First-principles data

interstitial K near the interface of HfO2/SiO2 on Si(001) (model 2), 3.2 Å into the amorphous SiO2 from interface 4, the lower (001) face of Si against SiO2, bonded to 5 O at charge +1; HSE06 hybrid DFT (remark: one site in one model; shallow levels aren't counted); Fermi-level-independent charge state within the band gap of Si: 1 e
a Si dangling bond (backed by three O) with added Br near the interface of SiO2 on Si(110), 4.3 Å into the amorphous SiO2 from interface 2; HISS (remark: one site in one model; shallow levels aren't counted; a lower structure may be missing); Fermi-level-independent charge state within the band gap of Si: 0.00 e